1. ZrSHCl (R3m, rhombohedral), -1.2% uniaxial strain along [1-100]: DD-r2SCANH calculated smallest direct gap 3.430 eV
2. Mg₃Cd₃Se₅Te (P3m1, trigonal): LDA calculated smallest direct gap 0.660 eV
3. V₂CdO₆ (C2/m, monoclinic), on the lattice of ZnV2O6: HSE06 calculated smallest direct gap 3.954 eV
4. ScCsGeBr₆ (P312, trigonal), +4.5% shear strain between [11-20] and [0001]: HSE06 calculated smallest direct gap 3.917 eV